First-principles data

| Crystal | Symmetry | Case | Method | Calculated Kane parameter Ep for the transition across the lowest direct bandgap [eV] |
|---|---|---|---|---|
| BaCu2S2 | C2/m | gap: HSE06, wavelength: 589, thickness: 500 | r²SCAN | 0.06 |
| HfSi2PoO8 | I-4m2 | gap: HSE06, wavelength: 589, thickness: 500 | r²SCAN | 2.14 |